First-principles data

Compound, Symmetry, System, Functional, Remark, Result
CdTiPAs, R3m, "O substituting for P, 25% O", DFT (PBEsol), -, lattice constant a 3.996 angstrom; unit cell dimension c 19.63 angstrom; average nearest-neighbor distance at the 4-coordinate dopant site 2.327 angstrom; change in cell volume per atom -6.541 %
In3P2As, Pmm2, "Sn substituting for P (site 3 of 3), 1 in 8", HSE06 hybrid DFT, doubtful, net spin magnetization integrated over the cell 0.005 μB; maximum site-projected spin moment 0.000 μB
ZrNbB4, Pmmm, -, DFT (PBEsol), -, "N(E) within ~0.4 eV of E_F 0.251 states/eV per atom; E_mix (ref. ZrB2 and NbB2, both P6/mmm) 2.925 meV atom⁻¹"
In4Te2SeS, Cm, "sheet, 1 layer", HSE06@PBE, doubtful, ionization energy 5.59 eV